TiNbNi<sub>2</sub>Zn<sub>2</sub> (space group P-3m1) by WC -> calculated VBM–CBM gap 0.0 eV
AgZn<sub>2</sub>GaSe<sub>4</sub> (space group I-42m), -2.4% [110] uniaxial strain by HSE06 hybrid DFT -> calculated VBM–CBM gap 1.8 eV